First-principles data

When Li2B4O7 (Pmn21) is calculated with DD-r²SCANH, the excess of the least direct gap over the band gap by DD-r2SCANH is 0.31 eV. We ran r2SCAN on monoclinic C1 Cs1 O4 Pb1 (Cm, no. 8) and found that its volume is 19 Å³ per atom.